crystal; space group; theory; result
orthorhombic Li2SiTe2Se; Cmc2_1, No. 36; the study of doping limits (r²SCAN, against HSE06's band edges); E_CBM − E_pin for n-type doping 0.83 eV
tetragonal Pr2ZnO4; P4_2/ncm, No. 138; the study of doping limits (r²SCAN, against HSE06's band edges); E_CBM − E_pin for n-type doping 1.35 eV
cubic ordered Mg0.75Hg0.25Te; P-43m, No. 215; the study of doping limits (r²SCAN+rVV10, against HSE06's band edges); "E_CBM − E_pin for n-type doping 0.03 eV; p-type Fermi-level pinning energy above the valence-band maximum 0.36 eV"
SrLu2O4; Cmcm; the study of doping limits (r²SCAN, against HSE06's band edges); "E_CBM − E_pin for n-type doping -0.27 eV; p-type Fermi-level pinning energy above the valence-band maximum 0.85 eV"